Computed values

one Br atom on a suspended h-BN monolayer with a N-centred tetravacancy (the N and its three nearest neighbours removed), at the deepest site
functional: r2SCAN+rVV10
remark: bonds of the sheet break open
largest antiparallel atomic moment, magnitude in the PAW sphere: 0.51 μ_B
largest per-atom magnetic moment, absolute size within its PAW sphere: 0.62 μ_B

one O atom on free-standing monolayer h-BN with a nearest-neighbour vacancy pair, in its as-landed position
functional: RPBE-D3(0) on r2SCAN+rVV10 geometries
largest antiparallel atomic moment, magnitude in the PAW sphere: 0.54 μ_B
largest per-atom magnetic moment, absolute size within its PAW sphere: 0.54 μ_B